Calculated properties

* Sc4NiPt3Cu4Sn4 (P-43m), +3% biaxial strain in the (001) plane, other dimensions held: r2SCAN density of states within about 0.4 eV of the Fermi level 0.356 states/eV per atom, mean in-plane stress, positive in tension 6.885 GPa
* Ta-Re compound Ta$_2$Re (I4/mmm), on the lattice of Ta2Cr: r2SCAN mean distance to the nearest neighbour 2.706 Å, mean distance from the Re site to its 8 nearest neighbours 2.706 Å
* RhPt6Ag3 (P3m1): HSE06 density of states within about 0.2 eV of the Fermi level 0.519 states/eV per atom, spin polarisation near the Fermi level -27.21 %, largest spin moment on one atom 1.609 μB
* AuGaSe$_2$ (gold gallium selenide) (C2/m), on the lattice of AuAlSe2: PET-OMAD-S (machine-learned potential) bulk modulus 70 GPa
* BaZrSn$_2$O$_7$ (barium zirconium tin oxide) (C2): r2SCAN energy of formation -2.49 eV/atom
* ordered Cd$_{0.25}$Mg$_{0.5}$Zn$_{0.25}$S (P3m1), P3m1 order with 10% unlike pairs: revTPSS (remark: doubtful: it includes the strain energy of another functional's geometry) energy relative to the P3m1 order with 20% unlike pairs 0.786 meV/atom
* Sr$_3$PbSn$_2$O$_9$ (strontium lead tin oxide) (P$\bar{3}$m1): r2SCAN lattice constant a 5.827 Å, lattice constant c 7.144 Å, density 6.731 g/cm³, mean distance to the nearest neighbour 2.214 Å
* AgZn5 (Cmmm), -2.25% uniaxial strain along [010]: MACE-MPA-0 (machine-learned potential) energy relative to the unstrained cell 1.379 meV/atom, uniaxial stress, positive in tension -1.234 GPa
* Ni9In2GaN3 (P-3m1): r2SCAN energy of formation -0.17 eV/atom
* Nb4Co3Ni3Cu2 (Pm): PBEsol calculated band gap 0.00 eV
* Cr-Al compound Cr$_2$Al (P$\bar{3}$m1), spins up-up-down: PBEsol net moment 0.00 μB/atom
* V$_2$Si$_2$O$_7$ (Fd$\bar{3}$m): PBEsol lowest optical phonon at the zone centre (negative if imaginary) 82.29 cm⁻¹